DFT results

Crystal, Theory, Remark, Mean electron effective mass [m_e]
a-In-Sn-Zn-O with an In:Sn:Zn atomic ratio of 1:1:1, HSE06, a learned potential made the glass; not checked against measurements, 0.232
a-Ga-Zn-O with an Ga:Zn atomic ratio of 2:1, r2SCAN, a learned potential made the glass; not checked against measurements, 0.282